Computed values

the reaction Mo(CH2CHCH2)Cp(CO)2* → Mo(CH2CHCH2)(CO)2* + (Cp)* on Mo(110) precovered with 1.7 (Cp) per nm² (1.75 nm² cell) was studied in harmonic transition-state theory on optB88-vdW//rev-vdW-DF2 (remark: the same calculation in rev-vdW-DF2 missed its lab check on clean surfaces' barriers; a lower path may have been missed; only an estimate, as no saddle converged; may be too fast, as any rise to the separated fragments isn't counted; DFT didn't follow the whole path), where its log10 of the reactive sticking coefficient at 300 °C, neglecting site blocking by the layer equals 0.0.
Ge on a lattice site in Al (aluminium) [Fm-3m] was studied in LAK + defect scattering theory, where its dρ_0/dc (c → 0) equals 0.914 μΩ cm per at.%.
An N atom (in C16H41HfN4; bonded to 2 C and Hf; N-C 1.45 to 1.46 Å, N-Hf 2.08 Å; one of 2 alike) of reacted Hf(NEt2)4 (turned into C16H41HfN4 (with H from the slab, on O)) on amorphous SiO2 with 4.1 OH groups/nm² (coverage 0.34 per nm²) was studied in PBEsol ΔSCF on r2SCAN+rVV10 geometries (remark: not checked against measurements; one small patch, and a learned potential made the glass; the surface is metastable, as it has a lower form; other products may be lower), where its core-level N 1s binding-energy shift (relative to N bonded to 2 C and Hf in gaseous Hf(NEt2)4) equals -0.13 eV.
Within r2SCAN+rVV10, tetragonal (P42/nmc) HfO2 with Ta on 12.5% of the cation sites and compensating vacancies on 3.12% of the cation sites (stress-free, one quasi-random Hf27Ta4O64 cell) (remark: the tetragonal cell is distorted, and is tetragonal only on average) is found to have a V/N_cation of 32.98 Å³.
Within r2SCAN, the fcc Cu(111) / about 10 Å of melt-quenched W2C / fcc Cu(111) junction (the lowest in energy of 3 small samples, listed from the bottom up, close-packed rows parallel, the two leads twinned) (remark: a learned potential made the glass) is found to have a mean Bader charge of the interlayer's W atoms of 0.77 e and a mean Bader charge of the interlayer's C atoms of -1.54 e.
the gas-phase proton-transfer reaction SiH4 + HI → SiH3I + H2 was studied in ωB97M-V//ωB97X-D3(BJ), where its Eckart tunneling coefficient of the highest-lying transition state at 100 °C equals 1.6, its Eckart tunneling coefficient of the highest-lying transition state at 200 °C equals 1.3, its Eckart tunneling coefficient of the highest-lying transition state at 300 °C equals 1.2 and its Eckart tunneling coefficient of the highest-lying transition state at 400 °C equals 1.1.
Within HSE06, Sn-site Cu in rutile stannic oxide [P42/mnm] (remark: this method missed its lab check on levels) is found to have a ZPL energy for electron capture by the 0 charge state of 2.11 eV, a relaxation energy for electron capture in charge state 0 of 1.00 eV, a mean phonon energy ħω for electron capture at q = 0 of 47 meV, a lower bound on the electron–phonon coupling strength (Huang–Rhys S) for electron capture at defect charge 0 of 21.2, a classical barrier for nonradiative electron capture in the 0 charge state of 0.30 eV and an emission maximum assuming radiative electron capture by a center of charge 0 of 1.10 eV.
Within ωB97M-V//r2SCAN+rVV10, acetone adsorbed on bare α-Al2O3(0001) (coverage 0.73 per nm², intact) is found to have an energy of adsorption, negative when adsorption is favorable of -1.72 eV.
the Si vacancy on Si-terminated ThSi2-type LaSi2(112) (ideal cut, lowest-energy termination) was studied in PBEsol (remark: not checked against measurements; this ideal face wouldn't be stable in equilibrium), where its E_f,eff (300 °C, stoichiometric bulk reference) equals 1.02 eV.
absorbed moisture (a single H2O, molecular or as two -OH groups) in amorphous indium-gallium-zinc oxide with a metal atom ratio of 10:1:1 (at a site beside a void where it rests at charge 0 as two hydroxyls, with O bonded to In at 2.12 Å, In at 2.29 Å, In at 2.30 Å, and O bonded to In at 2.09 Å, In at 2.14 Å, Fermi level at the conduction band minimum, against water vapour) was studied in DD-PBE0 (remark: a learned potential made the glass; not checked against measurements, and a related check on crystals missed; without dispersion; one site in one model), where its formation energy at charge 0 equals -1.01 eV.
Within r2SCAN+rVV10, a shorted capacitor of tetragonal (P4mm) PbTiO3 (001) between RuO2-ended SrRuO3(001) electrodes (17 cation planes thick, ending in PbO, cubic perovskite SrRuO3 strained to fit the film, abrupt single-domain model, with Sr in place of all the outermost cations at its top interface, polarized away from the top interface, at the interface that the polarization points away from) (remark: not checked against measurements) is found to have an areal density of Sr(film)–Ru(electrode) contacts of 26.6 per nm², a min. contact length (film Sr to electrode Ru) of 3.47 Å, an average Sr–Ru contact length (Sr in the film, Ru in the electrode) of 3.47 Å, an area-normalized count of contacts between Sr in the film and Sr in the electrode of 6.6 per nm², a length of the closest film–electrode Sr···Sr contact of 4.15 Å and an avg. film-to-electrode Sr–Sr contact length of 4.15 Å.
Within transition-state theory on r2SCAN+rVV10, the reaction O-H* + Ru(EtCp)2 → O-Ru(EtCp)* + EtCpH (Ru(EtCp)2 = bis(ethylcyclopentadienyl)ruthenium) at a full inhibitor layer of butylphosphonic acid (bound by BuPO3H2 + OH* → PC4H10O3* + H2O; 3.4 per nm²) on amorphous TiO2 with 4.1 OH/nm² (1.46 nm² cell, gas at 10 Pa) (remark: not checked against measurements; from a constrained structure, not a true saddle; its electronic state is in doubt; one patch of a glass that a learned potential made; the final products' energy is unknown; with estimated vibrations) is found to have a log10 of the net turnover frequency in s⁻¹ at 150 °C, neglecting competing reactions of -95.8, a log10 of the net turnover frequency in s⁻¹ at 250 °C, neglecting competing reactions of -77.8 and a log10 of the net turnover frequency in s⁻¹ at 350 °C, neglecting competing reactions of -65.6.